Simulation summary

Y2ZrN3 (P-3m1) was studied in r2SCAN, where its width of the transparency window above the lowest plasmon equals 0.62 eV, its energy width of the hyperbolic regime equals 0.00 eV, its C* (CIE L*C*h) equals 41, its perceptual lightness L* equals 37, its a* (+ red, − green) equals 36 and its CIE 1976 colour parameter b* equals -21.
Mo<sub>4</sub>Zr<sub>4</sub>Ge<sub>3</sub>C<sub>5</sub> (P-3m1) was studied in anisotropic Eliashberg theory in r2SCAN, where its T<sub>c</sub> (anisotropic Eliashberg, r2SCAN) equals 7.6 K.